Simulation summary

Tl$_{2}$MnV$_{2}$Se$_{6}$ [#12] | r2SCAN+rVV10 | magnetization M: 0.64 μB per atom
La$_{6}$Pt$_{4}$Bi [#63] | DFT-r2SCAN | magnetization M: 0.06 μB per atom
Rb$_{3}$Pa$_{2}$PuO$_{9}$ [#164] | DFT-r2SCAN | magnetization M: 0.20 μB per atom
Ti$_{5}$Mn$_{24}$ [#217] | DFT-r2SCAN | magnetization M: 0.00 μB per atom
Ba$_{2}$MnNbO$_{6}$ [#62] | r2SCAN+U | magnetization M: 0.00 μB per atom
CePa$_{4}$O$_{10}$ [#139] | DFT-r2SCAN | magnetization M: 0.00 μB per atom
Y$_{2}$V$_{3}$O$_{9}$ [#4] | r2SCAN+U | magnetization M: 0.21 μB per atom
NbNi$_{2}$Zn [#59] | DFT-r2SCAN | magnetization M: 0.19 μB per atom